First-principles data

According to HSE06, the CuInSn (101) surface (No. 131) (3.6 Å film) has a density of states within about 0.2 eV of the Fermi level of 0.408 states/eV per atom. At the r2SCAN+rVV10+SOC level, TiSn2PtSe8 (No. 10) shows a density of states within about 0.4 eV of the Fermi level of 0.235 states/eV per atom. According to PBEsol, the (11-20) surface of TaSnSe2 (P-6m2) (6.8 Å film) has a density of states within about 0.2 eV of the Fermi level of 0.284 states/eV per atom. According to r²SCAN, BaFe2C2 (No. 139) has a lattice constant a of 3.503 Å and a lattice constant c of 11.24 Å. According to BEEF-vdW, Ca3ZnAl3Ge2 (P-62m) has a density of states within about 0.2 eV of the Fermi level of 0.339 states/eV per atom. According to revTPSS, Nb2PtAl3 (No. 166) has a density of states within about 0.4 eV of the Fermi level of 0.515 states/eV per atom. According to PET-OMat-S (machine-learned potential), a neutral Ba-on-K antisite (BaK) in K2BaCuN6O12 (No. 69) (44-atom cell, from the pure elements) (remark: doubtful) has a formation energy of -2.28 eV. According to HISS, the (101) surface of Hf3Zn2 (P4/mmm) (12.7 Å film) has a calculated band gap of 0.00 eV. At the PBEsol level, the neutral Se self-interstitial (Se_i) in Zn8SSe7 (No. 1) (32-atom cell) shows a calculated widest gap near the Fermi level of 0.969 eV and a calculated gap between filled and empty levels of 0.969 eV. According to MACE-MPA-0 (machine-learned potential), FeIr2Rh (No. 25) (remark: not the ground state) has a shear modulus (Hill average) of 151.7 GPa, a Young's modulus (Hill average) of 386.9 GPa, a Poisson's ratio (Hill average) of 0.275, a longitudinal speed of sound in a polycrystal of 5.485 km/s, a transverse speed of sound in a polycrystal of 3.054 km/s and an elastic Debye temperature of 421.5 K. According to CAM-B3LYP, the neutral Ni self-interstitial (Ni_i) in half-Heusler GdNiBi (24-atom cell) has a calculated widest gap near the Fermi level of 1.639 eV, a calculated gap between filled and empty levels of 1.639 eV, a net spin moment of the cell of 56 μB and a largest spin moment on one atom of 7.072 μB. At the r²SCAN level, the AgAl3 (100) surface (No. 129) (7.2 Å film) shows a surface energy of 1.01 J/m². According to HISS, the BiInSe3 (100) surface (No. 62) (4.9 Å film) (remark: doubtful: it includes the strain energy of another functional's geometry) has a surface energy of 0.23 J/m². According to HISS, InGeS3 (No. 12) (remark: doubtful) has a hole mass (harmonic mean over directions) of 0.833 m_e. According to HSEsol, the Cd2SPo (110) surface (No. 122) (8.9 Å film) (remark: doubtful: it includes the strain energy of another functional's geometry) has a surface energy of 0.30 J/m². At the r2SCAN+D3(BJ)-ATM+SOC level, La2Nb25C27 (No. 71) (close pair) (remark: doubtful: it includes the strain energy of another functional's geometry) shows an interaction energy of the pair (negative for attraction) of -0.862 eV. At the MACE-MPA-0 (machine-learned potential) level, the Ti2InAl (110) surface (No. 123) (6.1 Å film) shows a surface energy of 1.41 J/m². According to r²SCAN, Mn2Fe4CoPd5 (Pmm2) (remark: not the ground state) has a net magnetic moment of 2.02 μB per atom. According to r²SCAN, the Nb3Al2C (001) surface (No. 213) (3.5 Å film) (remark: doubtful) has a work function of 3.88 eV. At the MEAM (force field) level, the CoPt2 (110) surface (No. 141) (6.7 Å film) shows a surface energy of 2.31 J/m². According to PBEsol, Hg2SnGeAs2P2 (No. 5) has an energy of mixing from Hg2SnGeAs4 and Hg2SnGeP4 in the I-4 structure of 5.469 meV/atom. At the HSE03 level, the (10-10) surface of Sr2Ni3 (P-3m1) (10.5 Å film) shows a calculated band gap of 0.00 eV. According to HSE06, Cd3S2Se (No. 9) has a shortest distance between two atoms of 2.547 Å. At the HSE06 level, Sn substituting for Nb (SnNb) (site 2 of 2) in Nb2MoO8 (No. 1) (1 in 6) shows a calculated widest gap near the Fermi level of 2.533 eV, a calculated gap between filled and empty levels of 0.000 eV, a net spin moment of the cell of 1 μB and a largest spin moment on one atom of 0.393 μB.